First-principles data

| crystal | symmetry | case | method | QTAIM atomic charge of Ga in the ground state [e] | Bader charge difference Δq of Ga (defective minus pristine crystal) [e] |
|---|---|---|---|---|---|
| β-gallium oxide | No. 12 | Li–S complex (LiGa–SO), charge -2, on the O site with 3 Ga at 1.84 to 1.94 Å and the Ga site with 4 O at 1.84 to 1.87 Å, atom: Ga with 5 O at 1.95 to 2.13 Å and 1 S at 2.24 Å, 2.2 Å from the defect | r2SCAN | 1.85 | -0.15 |